Relaxed structures from a DFT study of these cases:
- MoO2Cl2 adsorbed on a full inhibitor layer of pinacolborane (bound by HBpin + H* → BC6H12O2* + H2; 2.7 per nm²) on amorphous Al2O3 with 7.2 OH per nm²
- the reaction O-[C6H12BO2]* + MoO2Cl2 → O-MoO2Cl* + [C6H12BO2]Cl at a full inhibitor layer of pinacolborane (bound by HBpin + H* → BC6H12O2* + H2; 2.7 per nm²) on amorphous Al2O3 with 7.2 OH per nm²
- the reaction O-H* + MoO2Cl2 → O-MoO2Cl* + HCl at a full inhibitor layer of pinacolborane (bound by HBpin + H* → BC6H12O2* + H2; 2.7 per nm²) on amorphous Al2O3 with 7.2 OH per nm²
- MoO2Cl2 adsorbed on a full inhibitor layer of pinacolborane (bound by HBpin + H* → BC6H12O2* + H2; 2.7 per nm²), less one molecule per cell, on amorphous Al2O3 with 7.2 OH per nm²
- the reaction O-H* + MoO2Cl2 → O-MoO2Cl* + HCl at a full inhibitor layer of pinacolborane (bound by HBpin + H* → BC6H12O2* + H2; 2.7 per nm²), less one molecule per cell, on amorphous Al2O3 with 7.2 OH per nm²
- the reaction O-[C6H12BO2]* + MoO2Cl2 → O-MoOCl2(O[C6H12BO2])* at a full inhibitor layer of pinacolborane (bound by HBpin + H* → BC6H12O2* + H2; 2.7 per nm²), less one molecule per cell, on amorphous Al2O3 with 7.2 OH per nm²

They can include metastable forms and reference structures, such as a clean host or a free molecule. Learned potentials proposed many of the starting structures, and made any amorphous part.

A slab (Al36B3C18ClH46MoO69), relaxed in r2SCAN+rVV10 with the first 52 atoms held:
174
Lattice="10.3634 0 0 -0.0736 10.699 0 0 0 30" pbc="T T F"
H 0.559 4.656 6
H 9.607 0.713 6.199
H 5.632 10.403 6.731
O 0.467 5.129 6.829
O 9.748 10.666 6.761
H 9.216 6.821 7.071
O 5.081 10.394 7.52
H 5.85 3.325 7.611
H 1.074 0.032 7.696
O 8.667 6.339 7.703
O 9.895 2.857 7.856
O 7.309 9.059 7.923
O 7.394 1.112 8.008
O 5.21 2.731 8.013
O 2.407 3.369 8.13
Al 9.449 4.684 8.081
Al 1.776 5.05 8.104
O 2.843 6.349 8.106
Al 8.641 10.293 8.097
O 1.708 0.529 8.281
Al 1.059 2.227 8.485
Al 5.694 1.061 8.626
O 7.882 4.029 8.639
O 9.609 8.793 8.656
Al 8.473 2.212 8.85
Al 5.698 9.097 8.78
Al 8.071 7.672 8.858
O 3.776 9.044 9.201
Al 3.864 3.176 9.336
O 0.419 4.942 9.326
O 9.387 0.712 9.424
Al 3.141 7.388 9.432
O 4.031 1.361 9.509
O 6.329 7.542 9.528
Al 2.936 10.63 9.5
O 5.972 10.427 9.972
Al 6.879 4.149 10.114
O 0.801 2.328 10.245
O 5.134 4.168 10.174
Al 10.305 8.272 10.16
O 1.593 7.613 10.329
O 9.011 7.104 10.36
O 7.605 2.534 10.503
O 2.728 4.054 10.619
Al 0.226 0.58 10.739
O 4.096 6.629 10.674
Al 0.954 4.024 10.781
O 1.936 10.629 10.955
O 7.274 5.504 11.122
Al 5.875 6.843 11.183
O 9.971 9.604 11.252
Al 4.009 4.947 11.604
Al 8.882 5.935 11.723
Al 5.942 10.151 11.666
O 10.053 4.551 11.962
Al 8.099 1.809 12.053
Al 1.961 7.267 12.103
O 6.378 8.42 12.14
O 9.83 1.36 12.198
O 7.114 0.468 12.488
O 2.452 5.647 12.576
O 5.218 5.98 12.625
O 4.441 10.496 12.597
O 4.542 3.544 12.715
O 0.214 7.446 12.711
Al 2.574 10.356 12.674
Al 10.068 9.16 12.91
O 2.731 8.505 13.102
O 7.709 3.099 13.179
O 2.358 1.398 13.319
O 0.918 10.204 13.509
O 8.601 5.926 13.557
Al 0.49 1.203 13.674
Al 6.049 3.291 13.709
Al 3.526 2.588 13.791
Al 9.634 4.332 13.82
Al 7.015 8.46 13.797
O 8.748 8.838 14.026
Al 5.201 0.145 14.242
Al 2.259 5.335 14.323
Al 5.131 6.107 14.334
O 5.091 1.886 14.439
O 0.314 2.893 14.352
Al 9.946 6.995 14.488
O 0.535 5.478 14.561
H 1.238 3.24 14.679
O 6.555 9.92 14.72
O 9.506 0.84 14.845
O 2.656 3.72 14.773
O 6.038 4.653 14.839
O 6.487 7.139 14.807
O 3.485 6.545 14.9
Al 2.791 8.281 15.004
O 3.798 9.897 15.054
O 0.936 8.029 15.213
Al 7.605 5.494 15.3
Al 8.17 10.431 15.345
O 8.665 4.041 15.388
Al 9.164 2.374 15.794
O 8.822 6.856 15.919
H 3.885 9.982 16.02
O 7.644 1.322 16.227
H 0.775 8.204 16.153
H 4.624 3.375 16.72
O 2.888 8.452 16.796
O 8.602 9.396 16.764
H 3.009 1.711 16.921
O 5.459 0.725 17.01
B 6.611 1.475 17.097
O 6.913 5.875 17.101
O 10.148 2.342 17.207
Mo 7.525 7.512 17.251
O 6.141 8.45 17.267
H 2.81 0.093 17.637
H 8.783 9.937 17.557
C 3.187 1.104 17.81
C 4.586 3.586 17.79
H 5.116 4.523 17.961
B 2.741 7.877 17.984
O 6.618 2.384 18.112
H 3.542 3.701 18.071
H 2.304 5.265 18.082
C 4.655 1.069 18.188
B 10.07 1.916 18.457
H 2.603 1.544 18.623
C 5.238 2.467 18.576
H 0.603 5.24 18.55
O 1.508 7.672 18.617
O 3.796 7.42 18.762
H 4.59 9.717 18.808
O 9.321 0.814 18.898
C 1.622 5.328 18.932
C 4.853 10.691 19.219
Cl 8.273 7.589 19.368
O 0.38 2.522 19.506
H 5.911 10.666 19.487
H 1.795 4.479 19.592
C 1.774 6.664 19.637
H 4.048 5.031 19.811
H 0.015 9.393 19.843
H 1.223 10.67 19.868
C 3.241 7.001 20.026
H 4.338 0.162 20.122
C 5.254 2.734 20.065
C 9.649 0.627 20.309
H 8.242 2.983 20.254
H 5.745 3.687 20.259
C 0.325 10.297 20.364
H 4.235 2.786 20.456
C 4.036 5.828 20.543
H 10.206 6.357 20.539
H 5.792 1.955 20.601
C 10.139 2.049 20.724
H 5.067 6.137 20.734
H 2.741 9.015 20.66
H 8.057 9.861 20.722
C 0.823 6.738 20.814
H 7.587 0.834 20.907
C 8.992 3.001 21.046
C 3.338 8.169 20.999
C 8.424 0.155 21.06
H 9.394 4.013 21.115
H 4.381 8.485 21.063
H 0.716 7.748 21.2
H 0.576 10.041 21.396
H 1.71 1.516 21.542
H 3.614 5.446 21.475
H 1.21 6.103 21.616
C 0.815 2.068 21.827
H 8.512 2.754 21.995
H 1.101 3.101 22.035
H 3.004 7.881 21.998
H 8.638 0.1 22.13
H 0.415 1.636 22.747

A slab (Al36B3C18H47O67), relaxed in r2SCAN+rVV10 with the first 52 atoms held:
171
Lattice="10.3634 0 0 -0.0736 10.699 0 0 0 30" pbc="T T F"
H 0.559 4.656 6
H 9.607 0.713 6.199
H 5.632 10.403 6.731
O 0.467 5.129 6.829
O 9.748 10.666 6.761
H 9.216 6.821 7.071
O 5.081 10.394 7.52
H 5.85 3.325 7.611
H 1.074 0.032 7.696
O 8.667 6.339 7.703
O 9.895 2.857 7.856
O 7.309 9.059 7.923
O 7.394 1.112 8.008
O 5.21 2.731 8.013
O 2.407 3.369 8.13
Al 9.449 4.684 8.081
Al 1.776 5.05 8.104
O 2.843 6.349 8.106
Al 8.641 10.293 8.097
O 1.708 0.529 8.281
Al 1.059 2.227 8.485
Al 5.694 1.061 8.626
O 7.882 4.029 8.639
O 9.609 8.793 8.656
Al 8.473 2.212 8.85
Al 5.698 9.097 8.78
Al 8.071 7.672 8.858
O 3.776 9.044 9.201
Al 3.864 3.176 9.336
O 0.419 4.942 9.326
O 9.387 0.712 9.424
Al 3.141 7.388 9.432
O 4.031 1.361 9.509
O 6.329 7.542 9.528
Al 2.936 10.63 9.5
O 5.972 10.427 9.972
Al 6.879 4.149 10.114
O 0.801 2.328 10.245
O 5.134 4.168 10.174
Al 10.305 8.272 10.16
O 1.593 7.613 10.329
O 9.011 7.104 10.36
O 7.605 2.534 10.503
O 2.728 4.054 10.619
Al 0.226 0.58 10.739
O 4.096 6.629 10.674
Al 0.954 4.024 10.781
O 1.936 10.629 10.955
O 7.274 5.504 11.122
Al 5.875 6.843 11.183
O 9.971 9.604 11.252
Al 4.009 4.947 11.604
Al 5.889 10.124 11.645
Al 8.893 5.929 11.704
O 10.05 4.533 11.954
Al 8.024 1.813 12.083
Al 1.991 7.266 12.083
O 9.753 1.323 12.224
O 6.371 8.445 12.189
O 4.389 10.532 12.509
O 6.902 0.553 12.566
O 2.47 5.646 12.561
O 5.234 5.97 12.62
O 4.517 3.566 12.745
O 0.268 7.415 12.663
Al 2.549 10.388 12.686
Al 10.089 9.116 12.894
O 2.728 8.533 13.069
O 7.658 3.12 13.186
O 2.301 1.412 13.328
O 8.605 5.909 13.515
O 0.873 10.208 13.547
Al 0.396 1.189 13.732
Al 3.494 2.581 13.798
Al 6.017 3.335 13.753
Al 9.648 4.334 13.813
Al 7.065 8.49 13.868
O 8.817 8.598 13.956
Al 5.338 0.219 14.064
Al 2.254 5.348 14.304
Al 5.125 6.134 14.326
O 0.282 2.89 14.391
O 5.076 1.915 14.457
O 0.532 5.483 14.526
Al 9.967 7.025 14.455
H 1.232 3.24 14.68
O 2.613 3.724 14.764
O 6.487 7.135 14.808
O 6.63 9.977 14.77
O 6.043 4.703 14.9
O 3.485 6.554 14.863
Al 2.845 8.325 14.94
O 3.906 9.943 14.922
O 9.403 0.899 14.967
Al 7.634 5.621 15.104
O 1.006 7.998 15.214
O 8.636 4.12 15.366
Al 8.037 10.617 15.668
Al 9.122 2.491 15.87
O 8.856 6.734 15.94
H 4.013 10.071 15.879
H 0.867 7.998 16.187
H 8.57 7.589 16.331
O 7.547 1.527 16.385
H 4.166 3.5 16.673
O 3.139 8.471 16.71
H 2.88 1.604 16.791
O 8.47 9.383 16.804
O 5.402 0.797 17.128
B 6.442 1.697 17.178
O 10.085 2.515 17.307
H 9.214 9.517 17.396
H 0.122 5.542 17.471
H 2.747 10.676 17.504
C 3.05 1.026 17.7
C 4.093 3.673 17.745
H 1.873 5.383 17.668
B 2.564 7.961 17.783
O 1.164 7.901 17.94
O 6.264 2.726 18.046
H 3.039 3.636 18.021
H 4.479 4.672 17.959
C 4.474 1.161 18.197
C 0.932 5.537 18.201
H 2.354 1.392 18.457
C 4.89 2.646 18.525
B 9.955 2.217 18.593
H 0.785 4.692 18.873
C 0.943 6.859 18.947
H 9.169 6.972 18.925
O 3.219 7.406 18.863
H 4.499 9.862 18.954
O 8.829 1.655 19.184
C 4.738 0.176 19.325
O 0.604 2.422 19.531
C 9.985 7.085 19.642
H 5.773 0.249 19.664
H 0.013 10.355 19.711
C 2.211 7.055 19.84
H 2.767 4.965 19.924
C 4.872 2.973 20.003
H 8.682 9.921 19.973
H 9.925 8.071 20.09
H 4.073 0.351 20.172
H 5.211 3.999 20.151
H 1.784 9.135 20.262
H 3.853 2.89 20.388
H 9.849 6.337 20.427
C 9.528 10.47 20.39
C 9.204 1.231 20.51
H 5.516 2.305 20.57
C 2.672 5.822 20.585
C 0.043 2.172 20.837
H 9.175 3.953 20.772
C 2.09 8.235 20.797
H 3.645 6.023 21.035
H 7.247 0.669 21.19
H 3.066 8.422 21.247
H 1.557 0.681 21.251
H 7.614 2.383 21.418
C 9.951 3.512 21.4
H 0.442 4.187 21.417
H 1.974 5.578 21.387
H 9.791 10.031 21.354
C 8.03 1.379 21.457
H 1.37 8.038 21.594
C 1.111 1.558 21.72
H 1.902 2.289 21.901
H 9.567 3.414 22.417
H 8.341 1.164 22.482
H 0.695 1.265 22.687

A slab (Al36B3C18Cl2H47MoO69), relaxed in r2SCAN+rVV10 with the first 52 atoms held:
176
Lattice="10.3634 0 0 -0.0736 10.699 0 0 0 30" pbc="T T F"
H 0.559 4.656 6
H 9.607 0.713 6.199
H 5.632 10.403 6.731
O 0.467 5.129 6.829
O 9.748 10.666 6.761
H 9.216 6.821 7.071
O 5.081 10.394 7.52
H 5.85 3.325 7.611
H 1.074 0.032 7.696
O 8.667 6.339 7.703
O 9.895 2.857 7.856
O 7.309 9.059 7.923
O 7.394 1.112 8.008
O 5.21 2.731 8.013
O 2.407 3.369 8.13
Al 9.449 4.684 8.081
Al 1.776 5.05 8.104
O 2.843 6.349 8.106
Al 8.641 10.293 8.097
O 1.708 0.529 8.281
Al 1.059 2.227 8.485
Al 5.694 1.061 8.626
O 7.882 4.029 8.639
O 9.609 8.793 8.656
Al 8.473 2.212 8.85
Al 5.698 9.097 8.78
Al 8.071 7.672 8.858
O 3.776 9.044 9.201
Al 3.864 3.176 9.336
O 0.419 4.942 9.326
O 9.387 0.712 9.424
Al 3.141 7.388 9.432
O 4.031 1.361 9.509
O 6.329 7.542 9.528
Al 2.936 10.63 9.5
O 5.972 10.427 9.972
Al 6.879 4.149 10.114
O 0.801 2.328 10.245
O 5.134 4.168 10.174
Al 10.305 8.272 10.16
O 1.593 7.613 10.329
O 9.011 7.104 10.36
O 7.605 2.534 10.503
O 2.728 4.054 10.619
Al 0.226 0.58 10.739
O 4.096 6.629 10.674
Al 0.954 4.024 10.781
O 1.936 10.629 10.955
O 7.274 5.504 11.122
Al 5.875 6.843 11.183
O 9.971 9.604 11.252
Al 4.009 4.947 11.604
Al 5.876 10.118 11.635
Al 8.889 5.922 11.704
O 10.056 4.533 11.956
Al 8.009 1.821 12.09
Al 2.01 7.268 12.084
O 9.734 1.313 12.236
O 6.382 8.461 12.186
O 4.376 10.525 12.5
O 6.845 0.588 12.552
O 2.477 5.643 12.565
O 5.23 5.966 12.601
O 0.305 7.429 12.681
Al 2.541 10.398 12.714
O 4.509 3.559 12.761
Al 10.102 9.12 12.889
O 2.743 8.532 13.084
O 7.638 3.123 13.189
O 2.289 1.423 13.339
O 8.619 5.912 13.508
O 0.863 10.214 13.572
Al 0.353 1.186 13.762
Al 3.482 2.587 13.822
Al 6.01 3.346 13.776
Al 9.657 4.35 13.821
Al 7.098 8.54 13.867
O 8.844 8.584 13.94
Al 5.361 0.256 14.008
Al 2.267 5.35 14.308
Al 5.149 6.156 14.299
O 0.286 2.897 14.405
O 5.065 1.915 14.501
O 0.546 5.498 14.533
Al 9.977 7.04 14.453
H 1.238 3.239 14.695
O 6.646 10.047 14.737
O 2.615 3.731 14.796
O 3.509 6.558 14.848
O 6.495 7.174 14.756
O 6.052 4.74 14.868
Al 2.883 8.307 14.945
O 3.79 10.012 14.906
O 9.349 0.938 15.015
Al 7.632 5.635 15.115
O 1.083 7.986 15.276
O 8.651 4.138 15.36
Al 8.027 0.01 15.801
H 3.767 10.344 15.816
Al 9.192 2.545 15.919
O 8.856 6.752 15.917
H 0.873 7.975 16.229
H 8.533 7.596 16.31
O 7.674 1.608 16.642
O 3.398 8.298 16.793
O 8.369 9.345 16.766
H 4.13 1.778 16.913
H 3.826 4.045 16.94
O 5.605 9.972 17.148
H 0.518 5.469 17.177
O 10.236 2.675 17.302
H 9.164 9.339 17.3
O 6.379 3.46 17.381
B 6.782 2.162 17.539
O 6.011 7.283 17.521
H 4.578 5.521 17.565
Cl 1.168 10.449 17.604
C 4.246 4.517 17.827
H 2.052 6.143 17.765
Mo 4.91 8.556 17.762
C 3.857 1.717 17.971
O 0.209 7.966 17.959
H 2.903 2.219 18.127
C 1.081 5.75 18.069
H 3.727 0.671 18.245
H 8.832 5.902 18.175
C 5.391 3.728 18.413
B 1.008 8.937 18.477
O 6.157 1.503 18.562
B 10.126 2.48 18.614
H 3.458 4.593 18.577
H 1.236 4.846 18.66
C 4.963 2.288 18.845
C 0.293 6.784 18.845
H 6.459 5.45 19.076
C 9.246 6.295 19.102
O 8.921 2.462 19.313
O 0.837 2.242 19.462
C 6.088 4.52 19.507
H 8.591 7.088 19.462
H 9.468 10.576 19.583
O 1.564 8.663 19.668
H 9.251 5.483 19.831
H 2.963 6.426 19.795
H 7.844 0.216 19.945
H 6.931 3.96 19.91
Cl 4.721 8.879 20.01
C 1.039 7.367 20.12
C 8.863 0.301 20.326
C 4.579 2.15 20.301
H 5.396 4.772 20.315
H 4.372 1.102 20.525
H 3.666 2.724 20.485
C 9.171 1.775 20.562
C 2.223 6.545 20.583
C 0.329 2.064 20.802
H 1.065 0.022 20.887
H 1.894 5.559 20.905
H 5.357 2.51 20.97
H 9.638 8.293 20.976
H 0.047 4.192 21.077
H 8.878 10.426 21.249
C 0.114 7.671 21.285
H 7.235 2.019 21.434
H 2.703 7.046 21.424
C 1.079 0.933 21.48
H 1.643 3.574 21.536
H 2.121 1.219 21.63
C 8.262 2.313 21.647
C 0.573 3.364 21.554
H 8.308 3.399 21.718
H 10.084 6.751 21.72
H 0.676 8.205 22.052
H 0.641 0.723 22.46
H 8.539 1.888 22.615
H 0.255 3.3 22.596

A slab (Al36B2C12ClH35MoO67), relaxed in r2SCAN+rVV10 with the first 52 atoms held:
154
Lattice="10.3634 0 0 -0.0736 10.699 0 0 0 30" pbc="T T F"
H 0.559 4.656 6
H 9.607 0.713 6.199
H 5.632 10.403 6.731
O 0.467 5.129 6.829
O 9.748 10.666 6.761
H 9.216 6.821 7.071
O 5.081 10.394 7.52
H 5.85 3.325 7.611
H 1.074 0.032 7.696
O 8.667 6.339 7.703
O 9.895 2.857 7.856
O 7.309 9.059 7.923
O 7.394 1.112 8.008
O 5.21 2.731 8.013
O 2.407 3.369 8.13
Al 9.449 4.684 8.081
Al 1.776 5.05 8.104
O 2.843 6.349 8.106
Al 8.641 10.293 8.097
O 1.708 0.529 8.281
Al 1.059 2.227 8.485
Al 5.694 1.061 8.626
O 7.882 4.029 8.639
O 9.609 8.793 8.656
Al 8.473 2.212 8.85
Al 5.698 9.097 8.78
Al 8.071 7.672 8.858
O 3.776 9.044 9.201
Al 3.864 3.176 9.336
O 0.419 4.942 9.326
O 9.387 0.712 9.424
Al 3.141 7.388 9.432
O 4.031 1.361 9.509
O 6.329 7.542 9.528
Al 2.936 10.63 9.5
O 5.972 10.427 9.972
Al 6.879 4.149 10.114
O 0.801 2.328 10.245
O 5.134 4.168 10.174
Al 10.305 8.272 10.16
O 1.593 7.613 10.329
O 9.011 7.104 10.36
O 7.605 2.534 10.503
O 2.728 4.054 10.619
Al 0.226 0.58 10.739
O 4.096 6.629 10.674
Al 0.954 4.024 10.781
O 1.936 10.629 10.955
O 7.274 5.504 11.122
Al 5.875 6.843 11.183
O 9.971 9.604 11.252
Al 4.009 4.947 11.604
Al 5.892 10.115 11.642
Al 8.892 5.934 11.708
O 10.061 4.547 11.959
Al 8.018 1.815 12.087
Al 1.986 7.263 12.083
O 9.751 1.335 12.206
O 6.381 8.443 12.189
O 4.392 10.517 12.515
O 6.892 0.549 12.572
O 2.485 5.653 12.58
O 5.225 5.981 12.624
O 0.264 7.418 12.658
Al 2.554 10.398 12.677
O 4.524 3.56 12.751
Al 10.1 9.121 12.898
O 2.729 8.535 13.065
O 7.634 3.114 13.179
O 2.317 1.424 13.319
O 8.613 5.925 13.519
O 0.887 10.227 13.525
Al 0.409 1.21 13.703
Al 3.502 2.589 13.812
Al 6.015 3.336 13.775
Al 9.685 4.366 13.821
Al 7.068 8.49 13.873
Al 5.364 0.224 14.046
O 8.82 8.624 13.968
Al 2.272 5.361 14.327
Al 5.128 6.149 14.33
O 0.311 2.913 14.363
O 5.074 1.903 14.486
O 0.556 5.525 14.537
Al 9.947 7.036 14.467
H 1.251 3.249 14.681
O 2.64 3.741 14.779
O 6.488 7.144 14.816
O 6.631 9.977 14.774
O 9.414 0.909 14.894
O 6.041 4.719 14.891
O 3.485 6.6 14.896
Al 2.824 8.346 14.921
O 3.902 9.937 14.948
Al 7.634 5.61 15.122
O 0.963 8.081 15.174
O 8.656 4.118 15.336
Al 8.078 10.614 15.63
Al 9.14 2.485 15.833
O 8.854 6.727 15.941
H 3.925 10.154 15.893
H 0.679 8.527 15.983
O 7.587 1.512 16.327
H 8.596 7.56 16.387
H 3.459 1.695 16.616
O 8.648 9.408 16.741
O 2.897 8.545 16.755
H 3.772 3.81 16.885
B 6.554 1.831 17.171
O 10.109 2.461 17.257
O 6.281 3.119 17.494
H 8.744 9.712 17.649
H 3.131 0.3 17.679
O 5.714 0.89 17.688
C 3.367 1.368 17.653
H 4.556 5.078 17.844
C 4.116 4.082 17.881
H 2.53 1.895 18.108
C 4.66 1.602 18.417
C 5.15 3.117 18.413
Mo 2.938 7.809 18.403
B 10.017 1.946 18.482
H 3.252 4.116 18.545
Cl 1.324 6.209 18.469
O 4.477 7.188 18.75
O 8.966 1.137 18.927
H 0.374 9.993 19.292
O 0.604 2.141 19.467
H 6.056 4.633 19.608
O 2.59 9.002 19.558
H 9.129 9.268 19.555
C 5.691 3.614 19.743
H 4.225 10.646 19.732
C 4.553 1.003 19.803
C 9.89 9.931 19.975
H 6.521 2.994 20.085
C 9.356 0.605 20.223
H 5.482 1.105 20.357
H 3.755 1.499 20.356
H 4.917 3.628 20.511
C 0.044 1.657 20.711
H 7.356 10.47 20.655
H 8.958 3.271 20.792
H 10.242 9.468 20.898
H 1.722 0.323 21.025
C 8.131 0.476 21.104
H 7.626 1.43 21.236
C 9.768 2.859 21.397
H 0.163 3.634 21.515
C 1.154 1.08 21.565
H 1.835 1.878 21.866
H 8.411 0.094 22.088
H 9.376 2.602 22.382
H 0.744 0.631 22.472

A slab (Al36B2C12Cl2H36MoO67), relaxed in r2SCAN+rVV10 with the first 52 atoms held:
156
Lattice="10.3634 0 0 -0.0736 10.699 0 0 0 27.5" pbc="T T F"
H 0.559 4.656 6
H 9.607 0.713 6.199
H 5.632 10.403 6.731
O 0.467 5.129 6.829
O 9.748 10.666 6.761
H 9.216 6.821 7.071
O 5.081 10.394 7.52
H 5.85 3.325 7.611
H 1.074 0.032 7.696
O 8.667 6.339 7.703
O 9.895 2.857 7.856
O 7.309 9.059 7.923
O 7.394 1.112 8.008
O 5.21 2.731 8.013
O 2.407 3.369 8.13
Al 9.449 4.684 8.081
Al 1.776 5.05 8.104
O 2.843 6.349 8.106
Al 8.641 10.293 8.097
O 1.708 0.529 8.281
Al 1.059 2.227 8.485
Al 5.694 1.061 8.626
O 7.882 4.029 8.639
O 9.609 8.793 8.656
Al 8.473 2.212 8.85
Al 5.698 9.097 8.78
Al 8.071 7.672 8.858
O 3.776 9.044 9.201
Al 3.864 3.176 9.336
O 0.419 4.942 9.326
O 9.387 0.712 9.424
Al 3.141 7.388 9.432
O 4.031 1.361 9.509
O 6.329 7.542 9.528
Al 2.936 10.63 9.5
O 5.972 10.427 9.972
Al 6.879 4.149 10.114
O 0.801 2.328 10.245
O 5.134 4.168 10.174
Al 10.305 8.272 10.16
O 1.593 7.613 10.329
O 9.011 7.104 10.36
O 7.605 2.534 10.503
O 2.728 4.054 10.619
Al 0.226 0.58 10.739
O 4.096 6.629 10.674
Al 0.954 4.024 10.781
O 1.936 10.629 10.955
O 7.274 5.504 11.122
Al 5.875 6.843 11.183
O 9.971 9.604 11.252
Al 4.009 4.947 11.604
Al 5.875 10.123 11.641
Al 8.893 5.929 11.705
O 10.069 4.552 11.959
Al 8.012 1.806 12.09
Al 1.998 7.283 12.085
O 9.739 1.317 12.203
O 6.361 8.447 12.179
O 4.379 10.551 12.507
O 6.88 0.547 12.572
O 2.473 5.651 12.566
O 5.235 5.968 12.616
O 0.287 7.439 12.677
Al 2.546 10.397 12.686
O 4.484 3.597 12.813
Al 10.099 9.142 12.9
O 2.754 8.538 13.074
O 7.611 3.084 13.209
O 2.291 1.45 13.301
O 8.63 5.933 13.509
O 0.896 10.234 13.525
Al 0.391 1.219 13.72
Al 3.504 2.545 13.81
Al 6.006 3.342 13.81
Al 9.708 4.366 13.831
Al 7.069 8.5 13.85
O 8.817 8.624 13.951
Al 5.348 0.222 14.053
Al 2.261 5.41 14.302
Al 5.139 6.152 14.321
O 0.173 2.877 14.386
O 5.059 1.908 14.505
Al 9.977 7.061 14.465
O 0.56 5.515 14.558
O 2.592 3.725 14.822
O 6.5 7.148 14.788
O 6.609 9.966 14.762
O 9.39 0.818 14.901
H 1.659 3.35 14.921
O 6.035 4.727 14.922
O 3.501 6.558 14.87
O 3.885 9.997 14.928
Al 2.848 8.357 14.956
Al 7.644 5.655 15.1
O 1.019 8.032 15.208
O 8.626 4.169 15.354
Al 9.132 2.485 15.631
Al 8.042 10.571 15.648
O 8.866 6.764 15.932
H 3.945 10.098 15.895
H 0.872 8.043 16.188
O 7.594 1.54 16.282
H 8.602 7.629 16.337
O 3.189 8.486 16.712
O 8.463 9.322 16.761
Cl 1.54 0.784 16.876
B 6.726 1.671 17.33
H 4.024 2.45 17.327
O 9.894 2.706 17.285
H 0.258 5.498 17.395
H 8.898 9.524 17.595
O 5.995 0.59 17.736
H 9.442 3.444 17.719
H 1.983 5.364 17.797
O 1.166 7.894 17.837
B 2.567 8.019 17.785
H 4.314 4.054 18.021
O 6.564 2.802 18.067
C 0.985 5.54 18.209
C 4.189 2.995 18.259
H 3.49 0.442 18.543
H 9.128 6.926 18.694
Mo 0.292 1.413 18.768
H 3.31 2.873 18.893
H 0.766 4.749 18.927
C 0.898 6.907 18.875
O 3.156 7.542 18.935
C 5.44 2.506 18.97
O 9.699 10.693 19.021
C 5.517 0.945 19.077
C 4.219 0.224 19.321
H 4.326 9.847 19.326
C 9.883 7.142 19.452
H 9.761 8.172 19.784
H 7.516 1 19.938
O 1.579 1.422 19.854
C 2.088 7.175 19.85
H 6.674 10.105 19.9
H 2.875 5.164 19.991
C 6.573 0.47 20.064
Cl 9.428 2.947 20.067
H 5.601 4.319 20.096
H 1.49 9.232 20.201
H 3.796 0.51 20.284
C 5.645 3.243 20.273
H 9.71 6.472 20.297
C 2.526 5.962 20.645
H 6.605 3.004 20.724
C 1.837 8.365 20.765
H 4.848 2.982 20.973
H 6.232 0.611 21.091
H 1.702 5.58 21.253
H 3.344 6.236 21.313
H 2.771 8.63 21.262
H 1.095 8.127 21.529
